DFT results

Q: What does HSE06 give for KPdCrF6 [F-43m]?
A: The largest atom-resolved magnetic moment is 2.47 μB, the net magnetization is 0.43 T and the E(lowest non-FM order) − E(FM) is 19 meV per magnetic atom.

Q: What does r²SCAN give for V₂TcO₆ [#12] (remark: the magnetic order is undecided)?
A: The largest atom-resolved magnetic moment is 1.56 μB, the net magnetization is 0.63 T, the magnitude of the spin polarization at the Fermi level is 100 % and the E(lowest non-FM order) − E(FM) is 4 meV per magnetic atom.

Task: estimate the r²SCAN result for Na₃CuFeO₄ [#20].
Answer: largest atom-resolved magnetic moment 3.53 μB, net magnetization 0.41 T and E(lowest non-FM order) − E(FM) 42 meV per magnetic atom

Task: estimate the r2SCAN+rVV10 result for CoMnSe₂ [#160].
Answer: largest atom-resolved magnetic moment 4.15 μB, net magnetization 0.00 T and E(lowest non-FM order) − E(FM) -199 meV per magnetic atom